Computed values

Crystal  Space group  Case  Functional  Result
VZn3  Pm-3m  -  PBE  average DOS within approximately ±0.4 eV of the Fermi level 0.546 states/eV per atom
PdPb2 intermetallic  I4/mcm, #140  Ni_Pd, 1 out of 8  PBE  average DOS within approximately ±0.4 eV of the Fermi level 0.512 states/eV per atom
TiWAl4  Amm2  Hf substituting for Ti, 16.7% Hf  r2SCAN  average DOS within approximately ±0.4 eV of the Fermi level 0.513 states/eV per atom
ordered Ga0.125Al0.875  Cmmm, #65  V_Ga^{0}, 32-atom supercell  PBE  average DOS within approximately ±0.4 eV of the Fermi level 0.400 states/eV per atom
ordered NbSe1.5Te0.5  P3m1, #156  Te_Se^{0} (site 2 of 3), 24-atom simulation cell, +1% equibiaxial strain parallel to (0001)  PBE+D3(BJ)  average DOS within approximately ±0.4 eV of the Fermi level 0.676 states/eV per atom
D03 Ta3W  Fm-3m  -  PBE  average DOS within approximately ±0.4 eV of the Fermi level 1.041 states/eV per atom; G_Hill 75.60 GPa; aggregate Young's modulus Y (VRH) 203.7 GPa; ΔH_mix from the Im-3m end members Ta and W -41.81 meV atom⁻¹; Poisson's ratio (Hill) 0.347; polycrystalline P-wave velocity 4.343 km s⁻¹
ordered Ta0.5Nb0.5C  P-6m2, #187  W_Ta, 1 out of 8  PBEsol  average DOS within approximately ±0.4 eV of the Fermi level 0.400 states/eV per atom
Sn3S4TeSe  P3m1, #156  -  r²SCAN+rVV10  average DOS within approximately ±0.4 eV of the Fermi level 0.169 states/eV per atom
Sn4VTaS2Se10  -  2D sheet  PBEsol  average DOS within approximately ±0.4 eV of the Fermi level 0.316 states/eV per atom
Ta8N5  P4/mmm  Sb substituting for Ta (site 4 of 4), 6.25% Sb  AM05  average DOS within approximately ±0.4 eV of the Fermi level 0.479 states/eV per atom
ordered Sn0.5Ge0.5  Pmma, #51  -  PBE  average DOS within approximately ±0.4 eV of the Fermi level 0.136 states/eV per atom
tetragonal WSi2  -  Ge_Si, 1 out of 18  optB88-vdW  average DOS within approximately ±0.4 eV of the Fermi level 0.130 states/eV per atom
PtPd2Bi3 intermetallic  R-3c, #167  -  LAK  average DOS within approximately ±0.4 eV of the Fermi level 0.480 states/eV per atom
Co2PtNi3Si6  Pm  neutral Ni vacancy (site 2 of 3), 24-atom cell  r2SCAN  average DOS within approximately ±0.4 eV of the Fermi level 0.284 states/eV per atom
ZrTiSiGe  Pm  Al substituting for Si (next to 2 Ge, 4 Ti and 3 Zr), 12.5% Al  r2SCAN  average DOS within approximately ±0.4 eV of the Fermi level 0.393 states/eV per atom
HfRh3  Pm-3m  -  WC  average DOS within approximately ±0.4 eV of the Fermi level 0.925 states/eV per atom